- MgTa2O6 (P42/mnm), ion: O, by: vacancy, directions: 3: a search for hops corrected in HSE06 (with a learned potential, which alone relaxed some or all structures) activation energy for oxygen migration in all three dimensions by the vacancy mechanism, calculated with HSE06 1.43 eV